[r²SCAN] SrMgCl4 (I41/a): heat of formation = -2.5 eV/atom
[HSE06] Ag2ZnSiTe2S2 (C2): heat of formation = -0.4 eV/atom
[HSE06] PbZn2SnN4 (Pmn21): heat of formation = 0.3 eV/atom
[r²SCAN] TlV2Cl8 (C2/m): heat of formation = -1.4 eV/atom
[r²SCAN] TaOsSb (F-43m): heat of formation = -0.3 eV/atom
[r2SCAN+rVV10] Bi2AsTe (R-3m): heat of formation = 0.0 eV/atom
[r2SCAN+rVV10] Hf3C2As (P63/mmc): heat of formation = -1.2 eV/atom
[HSE06] ZrSn7O16 (Immm): heat of formation = -1.9 eV/atom
[r²SCAN] Cr4Ga2CN (P-3m1): heat of formation = -0.3 eV/atom
[r²SCAN] BaMn2Bi2 (P-3m1): heat of formation = -0.5 eV/atom
[r²SCAN] LiSbTeO6 (R3): heat of formation = -1.4 eV/atom
[r²SCAN] V3Cr3Si2 (R32): heat of formation = -0.4 eV/atom